First-principles data

| Compound | Space group | Case | Method | Remark | Isotropic ⁶⁷Zn hyperfine coupling a [MHz] | Axial ⁶⁷Zn hyperfine coupling b (A∥ = a + 2b) [MHz] |
|---|---|---|---|---|---|---|
| wurtzite ZnO | P63mc | Os on Zn's site, charge +1, spin 3/2, about Cs symmetry, nucleus: Zn with 4 O at 1.92 to 2.07 Å, 2.96 Å from the atom with the most spin, mean of 2 alike | DD-PBE0 on HSE06 geometries | the ground state is unsure; the isotropic part lacks core polarization | 4.46 | 0.17 |
| cassiterite (SnO2) | - | H_i–Zn_Sn pair, charge 0, spin 1/2, about C1 symmetry, nucleus: Zn with 4 O at 1.95 to 2.18 Å, part of the defect, 2.35 Å from the atom with the most spin | DFT-HSE06 | the isotropic part lacks core polarization | -3.46 | 0.18 |
| bixbyite In2O3 | - | Zn_In–Ge_In pair, charge +1, spin 1/2, on the In site with 6 O at a mean 2.18 Å and the In site with 6 O at a mean 2.19 Å, about C1 symmetry, nucleus: Zn with 5 O at 2.04 to 2.19 Å, part of the defect, 2.19 Å from the atom with the most spin | DD-PBE0 on HSE06 geometries | a lower, rearranged state exists; the isotropic part lacks core polarization | -41.2 | -2.71 |